DFT results

r2SCAN+U predicts that Cl$_{6}$CrMgNa (No. 163) has an in-plane (ab) electron effective mass of 19 mₑ and an electron effective mass along the c axis of 27 mₑ.
r²SCAN predicts that Ni3Cu2Zn4 (C2/m) has an elastic modulus c$_{46}$ of -11.3 GPa.
r²SCAN gives Ba$_{2}$O$_{3}$Pd (No. 71) a bulk/shear modulus ratio of 2.05, a longitudinal wave speed c$_{L}$ of 4.85 km/s, a transverse sound velocity of 2.63 km/s, a Debye-averaged speed of sound of 2.94 km/s, a θ$_{Debye}$ of 337 K and a minimum lattice thermal conductivity of 0.83 W/(m·K).
r²SCAN gives AlIrO4 (Cmmm) an elastic modulus c$_{44}$ of 162 GPa, an elastic modulus c$_{55}$ of 110 GPa and an elastic modulus c$_{66}$ of 56.5 GPa.
r²SCAN gives Cu$_{4}$Rh$_{2}$Sr (No. 139) a ⟨V$_{Bader}$⟩(Sr) of 15.8 Å^3, a ⟨V$_{Bader}$⟩(Rh) of 17.9 Å^3 and a ⟨V$_{Bader}$⟩(Cu) of 13.7 Å^3.
r²SCAN gives Pt$_{2}$RhSi$_{2}$Y (No. 164) a real part ε$_{1}$ of the complex permittivity for 633 nm light of -6.2 and an imaginary permittivity ε″ at 633 nm of 17.
r²SCAN predicts that H$_{2}$LaMgP (No. 99) has an electron DOS effective mass of 1.6 mₑ, an effective conduction band density of states (300 K) of 4.9e+19 per cm³, a splitting between the lowest and second-lowest conduction bands of 0.99 eV, a hole eff. mass of 0.68 mₑ, a valence band DOS mass of 2.7 mₑ and an effective density of states at the valence band edge at 300 K of 1.1e+20 per cm³.
r²SCAN predicts that Co7Ni2 (P-31m) has an unscreened plasma frequency of 6.50 eV, a r.m.s. Fermi speed of 4.45 ×10⁵ m/s, a product of resistivity and mean free path of 7.49 ×10⁻¹⁶ Ω m², a lowest plasma frequency ω$_{p}$ of 6.46 eV, a maximum plasma frequency of 6.51 eV and a ρλ along the most favorable axis of 7.48 ×10⁻¹⁶ Ω m².